DFT results

r2SCAN run on Be₃Cu₂Mg (No. 191), (112̄1) surface plane finished: E_surf = 1.88 J/m²
r2SCAN run on Rh₂Zr₂N (No. 164), (011̄2) surface plane finished: E_surf = 1.40 J/m²
r2SCAN run on Ti₄O₅ (No. 87), (1 3 0) surface plane finished: E_surf = 1.11 J/m²
r2SCAN run on Zr₄GaN₃ (No. 194), (101̄3) surface plane finished: E_surf = 2.06 J/m²
r2SCAN run on Y₄O₅Te (No. 164), (101̄0) surface plane finished: E_surf = 0.82 J/m²
r2SCAN+rVV10 run on NbBa₂O₄ (No. 139), (0 0 1) surface plane finished: E_surf = 0.64 J/m²
PBEsol run on Ti₂HfSbN₂ (No. 194), (101̄2) surface plane finished: E_surf = 1.37 J/m²
r2SCAN run on Zr₃Ca₂O₈ (No. 2), (0 1 1̄) surface plane finished: E_surf = 0.95 J/m²
r2SCAN run on Mg₂LaSrO₃F₃ (No. 26), (2 1 1) surface plane finished: E_surf = 1.04 J/m²
r2SCAN run on Pt₂Sb (No. 62), (1 0 0) surface plane finished: E_surf = 0.63 J/m²
r2SCAN run on Ta₂Zn₂Ca₃SiO₁₂ (No. 142), (1 0 1) surface plane (remark: may be polar) finished: E_surf = 1.66 J/m²
r2SCAN+rVV10 run on CaSiAs₂ (No. 122), (1 0 1) surface plane (remark: perhaps lowered by a distortion) finished: E_surf = 0.87 J/m²
r2SCAN run on RuSn₂Ba₃O₉ (No. 123), (1 0 0) surface plane finished: E_surf = 1.11 J/m²
r2SCAN run on Ru₁₅Ti₁₆Te (No. 225), (3 3 1) surface plane finished: E_surf = 2.46 J/m²
r2SCAN+rVV10 run on SnCdAg₂Te₃S (No. 8), (0 1 0) surface plane (remark: perhaps lowered by a distortion) finished: E_surf = 0.47 J/m²
r2SCAN run on Mo₂P (No. 62), (2 1 0) surface plane finished: E_surf = 2.11 J/m²